Calculated properties

- Ni2MnTe3 (P21/m): r2SCAN meta-GGA epitaxial strain on Ge(001) (best simple match) 4.4 %